First-principles data

According to HSE06 on r2SCAN geometries, an O atom (bonded to 1 Ga and 2 Zn at 1.84 to 1.94 Å) in low-density a-InGaZnO4 (ρ = 4.75 g/cm³) (quenched, defect-free, sample ID 1) (remark: such values missed their lab check; a learned potential made the glass) has a quadrupole coupling C_Q of ¹⁷O of 5.31 MHz. At the LAK on r2SCAN geometries level, an O atom (bonded to 3 In; 2.60 Å from the defect) at an O vacancy holding two H (charge 0; as two H on metals; the missing O was bonded to 4 In; nearest metals In at 2.0 Å, In at 2.1 Å, In at 2.9 Å, In at 3.2 Å and In at 3.6 Å) in am-In2O3 (remark: such values missed their lab check; a learned potential made the glass; the structure isn't a minimum in HSE06) shows a quadrupole coupling C_Q of ¹⁷O of 4.91 MHz. At the r2SCAN level, an O atom (bonded to 3 In; 2.41 Å from the defect) at interstitial H (charge -1; as a hydroxyl; nearest metals In at 2.7 Å, In at 2.7 Å, In at 2.7 Å, In at 2.8 Å and In at 2.9 Å) in amorphous InGaO_x (In/Ga = 3/1) (remark: such values missed their lab check; a learned potential made the glass; it may ionize in a larger cell; metals trap two of the electrons, and in HSE06 such forms are almost never as stable as charge +1) shows a quadrupole coupling C_Q of ¹⁷O of 4.80 MHz and a field-gradient asymmetry η of 0.21. At the r2SCAN level, an O atom (bonded to 2 In and 2 Ga; 3.59 Å from the defect) at an O vacancy (charge +2; the missing O was bonded to 1 In and 2 Ga; nearest metals Ga at 2.1 Å, In at 2.1 Å, Ga at 2.2 Å, Ga at 2.6 Å and Ga at 3.4 Å) in amorphous InGaO_x (In/Ga = 1/2) (remark: such values missed their lab check; a learned potential made the glass; includes a lasting rearrangement of the glass) shows a quadrupole coupling C_Q of ¹⁷O of 3.50 MHz and a field-gradient asymmetry η of 0.36. At the LAK on r2SCAN geometries level, an O atom (bonded to 1 In and 2 Zn; 3.46 Å from the defect) at an O vacancy (charge 0; the missing O was bonded to 2 In, 1 Ga and 1 Zn; nearest metals Zn at 1.8 Å, In at 1.8 Å, Ga at 2.3 Å, In at 2.6 Å and Zn at 3.3 Å) in In-Ga-Zn oxide (amorphous, 1:3:6 metal atomic ratio) (remark: such values missed their lab check; a learned potential made the glass; it may ionize in a larger cell; the sign means little, as η is near 1) shows a quadrupole coupling C_Q of ¹⁷O of -4.73 MHz. According to LAK on r2SCAN geometries, an O atom (bonded to 1 In, 1 Ga and 2 Zn at 1.87 to 2.17 Å) in amorphous In-Ga-Zn oxide (In:Ga:Zn = 2:1:1) (defect-free, quenched sample 1) (remark: such values missed their lab check; a learned potential made the glass) has a quadrupole coupling C_Q of ¹⁷O of 2.91 MHz. At the LAK on r2SCAN geometries level, an O atom (bonded to 3 In at 2.02 to 2.23 Å) in In-Ga-Zn oxide (amorphous, 3:1:2 metal atomic ratio) (quenched, defect-free, sample ID 6) (remark: such values missed their lab check; a learned potential made the glass) shows a quadrupole coupling C_Q of ¹⁷O of 3.89 MHz. According to HSE06 on r2SCAN geometries, an O atom (bonded to 2 In and 2 Zn; 3.64 Å from the defect) at an O vacancy holding two H (charge +2; as one H on metal and a hydroxyl; the missing O was bonded to 3 In and 1 Zn; nearest metals Zn at 1.9 Å, In at 2.2 Å, In at 2.2 Å, In at 2.7 Å and Zn at 3.3 Å) in amorphous InZnO_x (In/Zn = 1/1) (remark: such values missed their lab check; a learned potential made the glass; the structure isn't a minimum in HSE06) has a quadrupole coupling C_Q of ¹⁷O of -1.76 MHz.